- C [Fd-3m], Mg on C's site next to S on C's site, charge -1, spin 1/2, about Cs symmetry, nucleus: C with 3 C at 1.47 to 1.52 Å and 1 Mg at 1.80 Å, 2.61 Å from the atom with the most spin: HSE (remark: this charge is never the stable one; probably depends on the cell's size) carbon-13 contact hyperfine coupling 25.0 MHz, ¹³C anisotropic hyperfine parameter b (A∥ = a + 2b) 2.25 MHz, site spin magnetisation (Voronoi-cell integration) 0.028 electrons, s-orbital spin population in the atom's PAW sphere 0.003 electrons, atomic p spin population ρp (PAW sphere) 0.010 electrons
- 4H-SiC, Ag substitutional on Si (Ag_Si), 4H polytype, charge -1, spin 1, on the hexagonal site of Si, about C3v symmetry, nucleus: C with 3 Si at 1.83 to 1.84 Å and 1 Ag at 2.14 Å, with the most spin, mean of 3 alike: DD-PBE0 on HSE06 geometries carbon-13 contact hyperfine coupling 19.5 MHz, ¹³C anisotropic hyperfine parameter b (A∥ = a + 2b) 16.5 MHz, site spin magnetisation (Voronoi-cell integration) 0.362 electrons